Simulation summary

An O atom (bonded to 4 In; 3.15 Å from the defect) at an O vacancy holding one H (charge +1; as H on metal; the missing O was bonded to 3 In; nearest metals In at 2.0 Å, In at 2.5 Å, In at 3.2 Å, In at 3.3 Å and Ga at 3.5 Å) in a-InGaZnO (In:Ga:Zn = 3:2:1) was studied in HSE06 on r2SCAN geometries (remark: such values missed their lab check; a learned potential made the glass; the sign means little, as η is near 1), where its ¹⁷O NMR quadrupolar coupling parameter C_Q equals 1.90 MHz.